Simulation summary

amorphous HfO2 with 6.7 OH per nm², reaction O-H* + GaMe3 → O-GaMe2* + CH4 (GaMe3 = trimethylgallium) at a full inhibitor layer of aniline (bound by aniline + OH* → C6H6N* + H2O; 4.2 per nm²), 1.19 nm² cell, gas at 10 Pa
functional: transition-state theory on rev-vdW-DF2//r2SCAN+rVV10
remark: not checked against measurements; one patch of a glass that a learned potential made; with estimated vibrations
activation energy for reaction out of the adsorbed state from the Arrhenius equation at 250 °C: 1.40 eV
log10[k(250 °C)/s⁻¹] for the adsorbed precursor state reacting: -5.5
log10 of the back-reaction rate constant in s⁻¹ at 250 °C: -8.9
Arrhenius-form activation energy for release of the gaseous product from the surface at 250 °C: 0.01 eV
log10 of the rate coefficient for desorption of the gaseous product in s⁻¹ at 250 °C: 12.5
decadic logarithm of the reaction probability per incident molecule at 250 °C: -18.3

clean Ru(0001) surface, reaction [C2H3O2]* + Ru(acac)3 → acac* + [C2H3O2]Ru(acac)2* (Ru(acac)3 = tris(acetylacetonato)ruthenium) at a full inhibitor layer of acetic acid (bound by AcOH → C2H3O2* + ½ H2; 7.6 per nm²), 1.57 nm² slab cell, gas phase at 10 Pa
functional: transition-state theory on rev-vdW-DF2//r2SCAN+rVV10
remark: not checked against measurements; a structure isn't fully relaxed; a surface atom is drawn up, over an unknown barrier; from a constrained structure, not a true saddle; its electronic state is in doubt; the final products' energy is unknown; with estimated vibrations
base-10 logarithm of the per-site net rate in s⁻¹ at 150 °C, assuming no competing reactions: -76.6
base-10 logarithm of the per-site net rate in s⁻¹ at 250 °C, assuming no competing reactions: -63.3
base-10 logarithm of the per-site net rate in s⁻¹ at 350 °C, assuming no competing reactions: -54.3

bare W(110), reaction Zr(NMe2)4 → C8H23N4Zr* + H* (by C-H scission; Zr(NMe2)4 = tetrakis(dimethylamido)zirconium) at a full inhibitor layer of butanethiol (bound by BuSH → C4H9S* + ½ H2; 6.1 per nm²), 1.48 nm² cell, gas at 10 Pa
functional: transition-state theory on rev-vdW-DF2//r2SCAN+rVV10
remark: not checked against measurements; from a constrained structure, not a true saddle; with estimated vibrations
activation energy for reaction out of the adsorbed state from the Arrhenius equation at 250 °C: 7.14 eV
log10[k(250 °C)/s⁻¹] for the adsorbed precursor state reacting: -60.9
decadic logarithm of the reaction probability per incident molecule at 250 °C: -76.8

clean Rh(111) surface, reaction HfCl4 → HfCl3* + Cl* at a full inhibitor layer of (dimethylamino)trimethylsilane (bound by SiMe3(NMe2) → SiC5H14N* + ½ H2; 2.0 per nm²), less one molecule per cell,, 0.99 nm² slab cell, gas phase at 10 Pa
functional: transition-state theory on rev-vdW-DF2//r2SCAN+rVV10
remark: not checked against measurements; its electronic state is in doubt; r2SCAN+rVV10's magnetism here may be an artefact; with estimated vibrations
activation energy for reaction out of the adsorbed state from the Arrhenius equation at 250 °C: 0.31 eV
log10[k(250 °C)/s⁻¹] for the adsorbed precursor state reacting: 10.1
log10 of the back-reaction rate constant in s⁻¹ at 250 °C: 6.5
log10 of the gross forward rate per site in s⁻¹ at 250 °C, not corrected for the reverse reaction: 4.1